crystal, symmetry, case, method, remark, surface energy per unit area [J/m^2]
monoclinic La5Ca, "C2/m, #12", "(010) slab, 5.6 Å thick", GGA-PBE, -, 0.79
orthorhombic Cu3AgCo, "Imm2, #44", "(010) slab, 7.2 Å thick", revPBE, doubtful: it includes the strain energy of another functional's geometry, 1.42